DFT results

| crystal | symmetry | method | result |
|---|---|---|---|
| La2Cu2Zn3 | C2/m, monoclinic | r²SCAN | interband imaginary permittivity ε″ at 3 eV 8.0; interband imaginary permittivity ε″ at 5 eV 6.5 |
| Sr2PdAu3Ga4 | P-4m2, tetragonal | r²SCAN | interband imaginary permittivity ε″ at 0.5 eV 70; interband imaginary permittivity ε″ at 0.75 eV 60; interband imaginary permittivity ε″ at 1 eV 44; interband imaginary permittivity ε″ at 1.25 eV 31; interband imaginary permittivity ε″ at 1.5 eV 23; interband imaginary permittivity ε″ at 2 eV 15 |
| BaSr2Al2Sb4 | C2/m, monoclinic | r²SCAN+rVV10 | interband imaginary permittivity ε″ at 3 eV 15; interband imaginary permittivity ε″ at 5 eV 9.4 |
| MoMn3N | Pm-3m | r²SCAN | interband imaginary permittivity ε″ at 0.5 eV 89; interband imaginary permittivity ε″ at 0.75 eV 65; interband imaginary permittivity ε″ at 1 eV 53; interband imaginary permittivity ε″ at 1.25 eV 39; interband imaginary permittivity ε″ at 1.5 eV 32; interband imaginary permittivity ε″ at 2 eV 22 |
| Pd3Cu2Au8 | P2/m, monoclinic | r²SCAN | interband imaginary permittivity ε″ at 0.5 eV 107; interband imaginary permittivity ε″ at 0.75 eV 49; interband imaginary permittivity ε″ at 1 eV 29; interband imaginary permittivity ε″ at 1.25 eV 22; interband imaginary permittivity ε″ at 1.5 eV 18; interband imaginary permittivity ε″ at 2 eV 14 |
| Sc2CoAl3 | P63/mmc, hexagonal | r²SCAN | interband imaginary permittivity ε″ at 0.5 eV 63; interband imaginary permittivity ε″ at 0.75 eV 53; interband imaginary permittivity ε″ at 1 eV 37; interband imaginary permittivity ε″ at 1.25 eV 32; interband imaginary permittivity ε″ at 1.5 eV 27; interband imaginary permittivity ε″ at 2 eV 25 |
| CaPd14Bi | P4/mmm, tetragonal | r²SCAN | interband imaginary permittivity ε″ at 0.5 eV 115; interband imaginary permittivity ε″ at 0.75 eV 68; interband imaginary permittivity ε″ at 1 eV 49; interband imaginary permittivity ε″ at 1.25 eV 37; interband imaginary permittivity ε″ at 1.5 eV 28; interband imaginary permittivity ε″ at 2 eV 18 |
| MnFe6P4 | P-6m2, hexagonal | r²SCAN | interband imaginary permittivity ε″ at 0.5 eV 49; interband imaginary permittivity ε″ at 0.75 eV 41; interband imaginary permittivity ε″ at 1 eV 37; interband imaginary permittivity ε″ at 1.25 eV 33; interband imaginary permittivity ε″ at 1.5 eV 28; interband imaginary permittivity ε″ at 2 eV 21 |
| Ca2SnBi6 | C2/m, monoclinic | r²SCAN+rVV10 | interband imaginary permittivity ε″ at 3 eV 13; interband imaginary permittivity ε″ at 5 eV 5.5 |
| CaCuIn5 | P4/mmm | r²SCAN | interband imaginary permittivity ε″ at 3 eV 9.5; interband imaginary permittivity ε″ at 5 eV 3.9 |
| La2Zn | I4/mmm | r²SCAN | interband imaginary permittivity ε″ at 3 eV 8.4; interband imaginary permittivity ε″ at 5 eV 4.1 |
| Fe4Rh5 | I4/mmm, tetragonal | r²SCAN | interband imaginary permittivity ε″ at 3 eV 16; interband imaginary permittivity ε″ at 5 eV 6.4 |
| LaCrFeP2 | I-4m2, tetragonal | r²SCAN | interband imaginary permittivity ε″ at 0.5 eV 63; interband imaginary permittivity ε″ at 0.75 eV 46; interband imaginary permittivity ε″ at 1 eV 30; interband imaginary permittivity ε″ at 1.25 eV 24; interband imaginary permittivity ε″ at 1.5 eV 20; interband imaginary permittivity ε″ at 2 eV 19 |
| BaBi3 | Cmcm, orthorhombic | r²SCAN+rVV10 | interband imaginary permittivity ε″ at 3 eV 12; interband imaginary permittivity ε″ at 5 eV 5.0 |
| Mg8RuCu2 | Immm, orthorhombic | r²SCAN | interband imaginary permittivity ε″ at 3 eV 9.6; interband imaginary permittivity ε″ at 5 eV 3.3 |
| SrIrSb | C2/m, monoclinic | r²SCAN+rVV10 | interband imaginary permittivity ε″ at 3 eV 9.0; interband imaginary permittivity ε″ at 5 eV 6.3 |
| Pd2AuZn4 | I4/mmm, tetragonal | r²SCAN | interband imaginary permittivity ε″ at 3 eV 6.4; interband imaginary permittivity ε″ at 5 eV 4.8 |
| LaYTeS | R3m, rhombohedral | r²SCAN+rVV10 | interband imaginary permittivity ε″ at 0.5 eV 59; interband imaginary permittivity ε″ at 0.75 eV 37; interband imaginary permittivity ε″ at 1 eV 24; interband imaginary permittivity ε″ at 1.25 eV 18; interband imaginary permittivity ε″ at 1.5 eV 16; interband imaginary permittivity ε″ at 2 eV 5.8 |
| Hf2FeRh | P4/mmm, tetragonal | r²SCAN | interband imaginary permittivity ε″ at 3 eV 15; interband imaginary permittivity ε″ at 5 eV 12 |
| PdAgZn4 | F-43m | r²SCAN | interband imaginary permittivity ε″ at 3 eV 11; interband imaginary permittivity ε″ at 5 eV 6.4 |
| La2Pt3Al4Sn | P-4m2, tetragonal | r²SCAN | interband imaginary permittivity ε″ at 3 eV 10; interband imaginary permittivity ε″ at 5 eV 9.2 |
| ordered Ba0.5Sr0.5MgBi2 | I4mm, tetragonal | r²SCAN+rVV10 | interband imaginary permittivity ε″ at 0.5 eV 6.0; interband imaginary permittivity ε″ at 0.75 eV 7.0; interband imaginary permittivity ε″ at 1 eV 2.4; interband imaginary permittivity ε″ at 1.25 eV 2.0; interband imaginary permittivity ε″ at 1.5 eV 2.1; interband imaginary permittivity ε″ at 2 eV 3.3 |
| SrAgGa2 | R-3m | r²SCAN | interband imaginary permittivity ε″ at 0.5 eV 38; interband imaginary permittivity ε″ at 0.75 eV 52; interband imaginary permittivity ε″ at 1 eV 25; interband imaginary permittivity ε″ at 1.25 eV 16; interband imaginary permittivity ε″ at 1.5 eV 13; interband imaginary permittivity ε″ at 2 eV 9.0 |
| Ta2PtTe6 | C2/m, monoclinic | r²SCAN+rVV10 | interband imaginary permittivity ε″ at 3 eV 12; interband imaginary permittivity ε″ at 5 eV 10 |
| TiAu4Zn | C2/m | r²SCAN | interband imaginary permittivity ε″ at 0.5 eV 31; interband imaginary permittivity ε″ at 0.75 eV 23; interband imaginary permittivity ε″ at 1 eV 24; interband imaginary permittivity ε″ at 1.25 eV 26; interband imaginary permittivity ε″ at 1.5 eV 23; interband imaginary permittivity ε″ at 2 eV 23 |
| Th2AuSi3 | P-6m2, hexagonal | r²SCAN | interband imaginary permittivity ε″ at 3 eV 16; interband imaginary permittivity ε″ at 5 eV 10 |
| Ca2PdAuN | P4/mmm | r²SCAN | interband imaginary permittivity ε″ at 0.5 eV 34; interband imaginary permittivity ε″ at 0.75 eV 17; interband imaginary permittivity ε″ at 1 eV 8.7; interband imaginary permittivity ε″ at 1.25 eV 7.7; interband imaginary permittivity ε″ at 1.5 eV 8.2; interband imaginary permittivity ε″ at 2 eV 17 |
| Sc3Hf | Imm2 | r²SCAN | interband imaginary permittivity ε″ at 0.5 eV 48; interband imaginary permittivity ε″ at 0.75 eV 27; interband imaginary permittivity ε″ at 1 eV 23; interband imaginary permittivity ε″ at 1.25 eV 20; interband imaginary permittivity ε″ at 1.5 eV 20; interband imaginary permittivity ε″ at 2 eV 22 |
| Sc2NiP | Amm2, orthorhombic | r²SCAN | interband imaginary permittivity ε″ at 3 eV 10; interband imaginary permittivity ε″ at 5 eV 9.3 |
| Sr3Ga4Sn4 | Immm | r²SCAN | interband imaginary permittivity ε″ at 0.5 eV 43; interband imaginary permittivity ε″ at 0.75 eV 25; interband imaginary permittivity ε″ at 1 eV 22; interband imaginary permittivity ε″ at 1.25 eV 16; interband imaginary permittivity ε″ at 1.5 eV 15; interband imaginary permittivity ε″ at 2 eV 21 |
| Ag3In4 | P6/mmm, hexagonal | r²SCAN | interband imaginary permittivity ε″ at 0.5 eV 125; interband imaginary permittivity ε″ at 0.75 eV 92; interband imaginary permittivity ε″ at 1 eV 69; interband imaginary permittivity ε″ at 1.25 eV 34; interband imaginary permittivity ε″ at 1.5 eV 24; interband imaginary permittivity ε″ at 2 eV 13 |
| LaZnSn | P-6m2, hexagonal | r²SCAN | interband imaginary permittivity ε″ at 0.5 eV 1.6; interband imaginary permittivity ε″ at 0.75 eV 2.8; interband imaginary permittivity ε″ at 1 eV 9.5; interband imaginary permittivity ε″ at 1.25 eV 19; interband imaginary permittivity ε″ at 1.5 eV 34; interband imaginary permittivity ε″ at 2 eV 12 |